Simulation summary

crystal	system	method	remark	total electron ionization cross section at 8 eV [Å²]	total electron ionization cross section at 10 eV [Å²]	total electron ionization cross section at 12 eV [Å²]	total electron ionization cross section at 15 eV [Å²]	total electron ionization cross section at 20 eV [Å²]	total electron ionization cross section at 30 eV [Å²]
gaseous RhCp(NH3)	name: ammine(cyclopentadienyl)rhodium	binary-encounter-Bethe (BEB) theory on Hartree-Fock orbitals with an ωB97M-V threshold	not checked against measurements; Hartree-Fock's electronic state may differ from DFT's	0.635	1.80	3.24	5.59	9.71	15.7
gaseous HfCp2(NH2)	name: amidobis(cyclopentadienyl)hafnium	binary-encounter-Bethe (BEB) theory on Hartree-Fock orbitals with an ωB97M-V threshold	not checked against measurements; Hartree-Fock's electronic state may differ from DFT's	0.875	2.01	4.06	6.93	12.8	21.3
gaseous OsMe4	name: tetramethylosmium	binary-encounter-Bethe (BEB) theory on Hartree-Fock orbitals with an ωB97M-V threshold	not checked against measurements; Hartree-Fock's electronic state may differ from DFT's	0.285	1.10	1.84	3.73	8.20	14.1
gaseous Mo(MeCp)2	name: bis(methylcyclopentadienyl)molybdenum	binary-encounter-Bethe (BEB) theory on Hartree-Fock orbitals with an ωB97M-V threshold	not checked against measurements; Hartree-Fock's electronic state may differ from DFT's	0.427	1.78	3.84	6.96	13.6	23.3
gaseous RuCp(dmpd)	name: (cyclopentadienyl)(2,4-dimethylpentadienyl)ruthenium	binary-encounter-Bethe (BEB) theory on Hartree-Fock orbitals with an ωB97M-V threshold	not checked against measurements; Hartree-Fock's electronic state may differ from DFT's	0.277	1.15	2.94	6.04	12.9	23.1
gaseous BaF	name: barium monofluoride	binary-encounter-Bethe (BEB) theory on Hartree-Fock orbitals with an ωB97M-V threshold	not checked against measurements; too low, as an outer core shell is left out	3.73	4.90	5.55	6.12	6.75	7.04
gaseous MoCl3(NMe2)	name: trichloro(dimethylamido)molybdenum	binary-encounter-Bethe (BEB) theory on Hartree-Fock orbitals with an ωB97M-V threshold	not checked against measurements; Hartree-Fock's electronic state may differ from DFT's	0.00376	0.192	0.475	2.29	6.89	13.5
gaseous ZrCl(NMe2)2	name: chlorobis(dimethylamido)zirconium	binary-encounter-Bethe (BEB) theory on Hartree-Fock orbitals with an ωB97M-V threshold	not checked against measurements; Hartree-Fock's electronic state may differ from DFT's	0.483	1.00	1.90	4.16	9.02	16.0
gaseous AsH(NMe2)	name: (dimethylamido)hydridoarsenic	binary-encounter-Bethe (BEB) theory on Hartree-Fock orbitals with an ωB97M-V threshold	not checked against measurements	0.195	0.598	1.25	2.51	5.04	8.75
gaseous Li(dmae)	name: (2-dimethylaminoethoxo)lithium	binary-encounter-Bethe (BEB) theory on Hartree-Fock orbitals with an ωB97M-V threshold	not checked against measurements	0.0601	0.484	1.14	2.43	5.64	10.7
gaseous Zn(EtCp)	name: (ethylcyclopentadienyl)zinc	binary-encounter-Bethe (BEB) theory on Hartree-Fock orbitals with an ωB97M-V threshold	not checked against measurements	0.0676	1.06	2.17	3.87	7.61	13.2
gaseous Co(CO)4	name: tetracarbonylcobalt	binary-encounter-Bethe (BEB) theory on Hartree-Fock orbitals with an ωB97M-V threshold	not checked against measurements; Hartree-Fock's electronic state may differ from DFT's	0.0147	0.330	0.630	1.06	2.39	6.13
gaseous CH2SH	name: sulfanylmethyl radical	binary-encounter-Bethe (BEB) theory on Hartree-Fock orbitals with an ωB97M-V threshold	not checked against measurements	0.0543	0.340	0.705	1.47	2.99	5.05
gaseous Rh(MeCp)	name: (methylcyclopentadienyl)rhodium	binary-encounter-Bethe (BEB) theory on Hartree-Fock orbitals with an ωB97M-V threshold	not checked against measurements; Hartree-Fock's electronic state may differ from DFT's	0.385	1.26	2.45	4.55	8.68	14.5
gaseous Ta(NtBu)(NEt2)2	name: (tert-butylimido)bis(diethylamido)tantalum	binary-encounter-Bethe (BEB) theory on Hartree-Fock orbitals with an ωB97M-V threshold	not checked against measurements; Hartree-Fock's electronic state may differ from DFT's	0.399	1.11	2.50	5.99	15.1	28.8
gaseous FeI	name: iron monoiodide	binary-encounter-Bethe (BEB) theory on Hartree-Fock orbitals with an ωB97M-V threshold	not checked against measurements; Hartree-Fock's electronic state may differ from DFT's; a ground state's spin is unsure	0.0769	0.583	1.89	3.83	6.05	8.35
gaseous Hf(OH)2	name: dihydroxohafnium	binary-encounter-Bethe (BEB) theory on Hartree-Fock orbitals with an ωB97M-V threshold	not checked against measurements; Hartree-Fock's electronic state may differ from DFT's	0.424	1.32	2.05	3.02	4.69	6.80
gaseous Co(MeCp)(CO)	name: carbonyl(methylcyclopentadienyl)cobalt	binary-encounter-Bethe (BEB) theory on Hartree-Fock orbitals with an ωB97M-V threshold	not checked against measurements; Hartree-Fock's electronic state may differ from DFT's	0.0637	0.577	1.40	2.63	5.84	11.2
gaseous In(MeCp)Me	name: methyl(methylcyclopentadienyl)indium	binary-encounter-Bethe (BEB) theory on Hartree-Fock orbitals with an ωB97M-V threshold	not checked against measurements	0.295	1.37	2.69	4.66	8.98	15.1
gaseous Mo(EtCp)2H2	name: bis(ethylcyclopentadienyl)dihydridomolybdenum	binary-encounter-Bethe (BEB) theory on Hartree-Fock orbitals with an ωB97M-V threshold	not checked against measurements; Hartree-Fock's electronic state may differ from DFT's	0.617	1.56	3.68	7.49	15.6	27.4
gaseous Ta(NtBu)(OH)	name: (tert-butylimido)(hydroxo)tantalum	binary-encounter-Bethe (BEB) theory on Hartree-Fock orbitals with an ωB97M-V threshold	not checked against measurements; Hartree-Fock's electronic state may differ from DFT's; spin-contaminated	0.478	1.26	2.29	4.13	8.26	14.1
gaseous OsMe3	name: trimethylosmium	binary-encounter-Bethe (BEB) theory on Hartree-Fock orbitals with an ωB97M-V threshold	not checked against measurements; Hartree-Fock's electronic state may differ from DFT's	0.147	0.597	1.34	3.06	6.83	11.7
gaseous SnEt3	name: triethyltin	binary-encounter-Bethe (BEB) theory on Hartree-Fock orbitals with an ωB97M-V threshold	not checked against measurements	0.243	0.761	1.75	3.68	8.48	15.2
gaseous ZnH(NMe2)	name: (dimethylamido)hydridozinc	binary-encounter-Bethe (BEB) theory on Hartree-Fock orbitals with an ωB97M-V threshold	not checked against measurements	0.0503	0.457	0.885	1.94	4.20	7.57